Computed values

Formula	Space group	Case	Theory	Remark	Computed band gap [eV]
CrSbO₄	No. 113	-	r2SCAN+U	-	2.09
lithium beryllium aluminum oxide (LiBeAlO₃)	No. 186	-	hybrid DFT (HSE06)	-	8.85
Cs4I3Cl	P4/mmm	-	r2SCAN+rVV10	-	4.55
NH₄I₇	No. 160	start: HSE06	GW (G0W0 from HSE06)	-	2.56
LiGeBO₄	No. 82	-	DFT (r2SCAN)	-	5.45
cesium erbium fluoride (Cs₃Er₂F₉)	No. 160	-	hybrid DFT (HSE06)	4f levels left out	8.91
Ti₂O₂N	No. 62	-	DFT (PBE)	-	0.00
Mg4N2S	P2/m	-	hybrid DFT (HSE06)	-	0.26
strontium titanium fluoride (SrTiF₆)	No. 148	-	PBE0	-	7.49
niobium manganese cobalt silicide (NbMn₂Co₄Si)	No. 123	-	DFT (r2SCAN)	-	0.00
C3N4	I-42m	-	DFT (PBE)	-	2.72
AgMnTe2	I-42d	-	DFT (PBE)	-	0.00
CsK2As7	Cc	-	hybrid DFT (HSE06)	-	2.28
rhenium chloride (ReCl₄)	No. 43	-	hybrid DFT (HSE06)	-	2.12
K2CuAs	Cmcm	-	r2SCAN+rVV10	-	1.33
lithium beryllium hydride (Li₂BeH₄)	No. 227	-	DFT (PBE)	-	3.88